DFT results

- freestanding HfO2 membrane with (010) faces and 6 cation layers, derived from the monoclinic P21/c polymorph, with 4 adsorbed H2O per face in a 26 Å² surface unit cell: r2SCAN+rVV10 (remark: this method missed its lab check) surface energy (mean of both faces, relative to the crystal and free H2O at 0 K) -1.09 J/m2, energy change from the bare film (per H2O taken up, negative if favorable) -1.186 eV
- a free-standing (101) film of 8 cation layers cut from polar orthorhombic (Pca21) ZrO2, polar axis c, with 4 H2O taken up on each face and 1 × (H⁺ taken off on the positive face and H⁺ added on the negative face) per 37 Å² cell: PBEsol on r2SCAN+rVV10 geometries (remark: not checked against measurements) surface energy (mean of both faces, relative to the crystal and free H2O at 0 K) -0.59 J/m2, energy relative to the bulk monoclinic (P21/c) phase and free H2O at 0 K -117.9 meV per cation, energy of the crystal that it was cut from relative to the bulk monoclinic (P21/c) phase 52.3 meV per cation, energy change from the bare film (per cell, taking up H2O, negative if favorable) -10.980 eV
- a free-standing (010) film of 6 cation layers cut from antipolar orthorhombic (Pbca) Hf0.5Zr0.5O2, indexed on a 10.0 × 5.2 × 5.1 Å cell, Hf and Zr in alternate planes, at -3% biaxial strain, bare: LDA on r2SCAN+rVV10 geometries (remark: not checked against measurements) surface energy (mean of both faces, relative to the equally strained crystal) 2.12 J/m2, energy relative to the bulk monoclinic (P21/c) phase without strain 584.1 meV per cation, energy of the equally strained crystal that it was cut from relative to the bulk monoclinic (P21/c) phase without strain 57.8 meV per cation, magnitude of the difference between its faces' vacuum levels 0.04 eV